Computed values

- NbTiC [Cm]: SevenNet-0 (machine-learned potential) (remark: doubtful: the cell and its end members may not have kept one structure) ΔE_mix vs. P-3m1 Nb2C and P-3m1 Ti2C -18.98 meV per atom